Formula; Space group; Method; Volume per atom [A^3/atom]
SrCaSn2O6; P4/mmm; r2SCAN; 13
Ba4Si3O10; Cmce; r2SCANh; 13
Ag2CdSiS4; Pmn21; r2SCAN+rVV10; 22
Co8H; R-3m; r2SCAN; 10
Cd3Se2S; Cmc21; r2SCAN+rVV10; 27
Ti2VO4; C2/m; r2SCANh; 11
NbCoAs; Pnma; r2SCAN; 14
LiMn4N4; I4/m; r2SCAN; 10